First-principles data

tetragonal Ti₇Bi (space group I4/mmm, No. 139), ε_biax = +3% in the (110) plane by PBEsol -> volume 18.4 Å³/atom
trigonal Pt₂Al₃ (space group P3̄m1, No. 164), shear strain of +0.75% between the [0001] and [11̄00] directions by HSE06 -> density of states within about 0.2 eV of the Fermi level 0.148 states/eV per atom
C6Br8O4 (space group P-1), at 3 GPa by LDA -> calculated smallest direct gap 1.202 eV
trigonal Hg₂Pb₂SSe₃ (space group P3m1, No. 156) by MACE-MPA-0 (machine-learned potential) (remark: without LO-TO splitting) -> top optical phonon 226 cm-1